{"compound": "BeO", "space_group": "F-43m, #216", "system": "under biaxial strain of +2% in the (110) plane, other dimensions fixed", "method": "MS2", "energy relative to the unstrained cell [meV/atom]": 8.897, "mean in-plane stress, positive in tension [GPa]": 10.72}
{"compound": "CuPN2", "space_group": "I-42d, #122", "system": "uniaxial strain ε = +0.8% along [001]", "method": "r2SCAN", "energy relative to the unstrained cell [meV/atom]": 0.386, "uniaxial stress, positive in tension [GPa]": 1.805}
{"compound": "CdMgSTe", "space_group": "R3m, #160", "system": "under biaxial strain of +2% in the (0001) plane, other dimensions fixed", "method": "PET-OMAD-S (machine-learned potential)", "energy relative to the unstrained cell [meV/atom]": 7.446, "mean in-plane stress, positive in tension [GPa]": 1.998}
{"compound": "AlInP2", "space_group": "P-4m2, #115", "system": "under biaxial strain of +3% in the (001) plane, other dimensions fixed", "method": "r2SCAN", "energy relative to the unstrained cell [meV/atom]": 21.50, "mean in-plane stress, positive in tension [GPa]": 4.725}
{"compound": "RbCs3Te2", "space_group": "P-4m2, #115", "system": "under biaxial strain of +1.5% in the (001) plane, other dimensions fixed", "method": "PET-OMat-S (machine-learned potential)", "energy relative to the unstrained cell [meV/atom]": 1.931, "mean in-plane stress, positive in tension [GPa]": 0.337}
{"compound": "PtCs2Cl2Br2", "space_group": "Pmm2, #25", "system": "-3% (001) biaxial strain", "method": "PET-OMAD-S (machine-learned potential)", "energy relative to the unstrained cell [meV/atom]": 5.175, "mean in-plane stress, positive in tension [GPa]": -0.761}
{"compound": "Bi2Ti4O11", "space_group": "C2/m", "system": "-1% biaxial strain in the (001) plane", "method": "PET-OMat-S (machine-learned potential)", "energy relative to the unstrained cell [meV/atom]": 1.958, "mean in-plane stress, positive in tension [GPa]": -2.512}
{"compound": "zinc-blende ZnS", "space_group": "F-43m, #216", "system": "-2% (110) biaxial strain", "method": "r2SCAN", "energy relative to the unstrained cell [meV/atom]": 7.502, "mean in-plane stress, positive in tension [GPa]": -3.025}
{"compound": "delafossite InCuO2", "space_group": "R-3m, #166", "system": "under +2.4% shear between [11-20] and [1-100]", "method": "LDA", "energy relative to the unstrained cell [meV/atom]": 1.255, "shear stress [GPa]": 1.246}
{"compound": "rhombohedral CuScO2", "system": "+0.5% (11-20) biaxial strain", "method": "MACE-MPA-0 (machine-learned potential)", "energy relative to the unstrained cell [meV/atom]": 0.594, "mean in-plane stress, positive in tension [GPa]": 1.443}
{"compound": "CdCa4Ba", "space_group": "P4/mmm, #123", "system": "-1.5% (001) biaxial strain", "method": "HSE06", "remark": "doubtful", "energy relative to the unstrained cell [meV/atom]": 1.017}
{"compound": "CrBa2SbO6", "space_group": "Fm-3m, #225", "system": "under biaxial strain of +1.5% in the (111) plane, other dimensions fixed", "method": "PET-OMat-S (machine-learned potential)", "energy relative to the unstrained cell [meV/atom]": 6.286, "mean in-plane stress, positive in tension [GPa]": 4.733}